| crystal | symmetry | system | theory | electron affinity (EA) [eV] |
|---|---|---|---|---|
| (100)-oriented SnMgO2 surface | P4/nmm | 7.8 Å film | DFT-PBE | 4.40 |
| (010)-oriented Al2B2As3Sb surface | Cm | 3.7 Å film | PBEsol+D3(BJ) | 3.89 |